Calculated properties

GaNiIrMg in F-43m, Pd at the Ni position, on 1 of 8 sublattice sites / OFR2 (remark: doubtful: it includes the strain energy of another functional's geometry) / ΔE_sub: -0.6 eV
2H-zinc selenide, Sc at the Zn position, on 1 of 24 sublattice sites / mBEEF (remark: doubtful: it includes the strain energy of another functional's geometry) / ΔE_sub: -0.6 eV
α-AuTi, Li at the Ti position, on 1 of 16 sublattice sites / GGA-PBEsol / ΔE_sub: 1.3 eV
Pt2IrRuLa8 in P2/m, Ag at the Pt position, on 1 of 8 sublattice sites / GGA-PBEsol / ΔE_sub: 2.3 eV
Ir7Sc4Ge6 in Im-3m, W at the Sc position, on 1 of 8 sublattice sites / r2SCAN-L (remark: doubtful: it includes the strain energy of another functional's geometry) / ΔE_sub: 4.2 eV
Al8As3Sb5 in Pm, Bi substituting for Sb (site 2 of 4), 1 in 20 / r2SCAN meta-GGA / ΔE_sub: 0.6 eV
InAu5 in P4/mmm, Ni at the Au position (next to 9 Au and 1 In), on 1 of 20 sublattice sites / PET-OMat-S (machine-learned potential) / ΔE_sub: 0.5 eV
Ga4AuPt3Sr2 in C222, Si at the Ga position (site 2 of 3), on 1 of 12 sublattice sites / BEEF-vdW (remark: doubtful: it includes the strain energy of another functional's geometry) / ΔE_sub: 0.1 eV
GaTi4GeN2 in P-6m2, Sn at the Ga position, on 1 of 4 sublattice sites / GGA-PBEsol (remark: doubtful) / ΔE_sub: 0.3 eV
WNb2HfC3 in R3m, Mo at the Nb position (3-fold site), on 1 of 14 sublattice sites / MACE-MPA-0 (machine-learned potential) / ΔE_sub: 0.7 eV
Cu5Sc in F-43m, Lu at the Sc position, on 1 of 4 sublattice sites / r2SCAN meta-GGA / ΔE_sub: -0.1 eV
T′-lanthanum cuprate, Co at the Cu position, on 1 of 5 sublattice sites / HSE06 hybrid DFT (remark: doubtful: the cells may be in different spin or electronic states, so their differences needn't come from the stated change) / ΔE_sub: -2.4 eV